crystal; space group; system; functional; remark; energy relative to the Cmm2 ordering [meV per atom]
Li3NbS2Se2; Cc; Cc order with 67% unlike pairs; MACE-MPA-0+D3(BJ) (machine-learned potential); doubtful: a label or description may not fit the structure that was computed; 1.251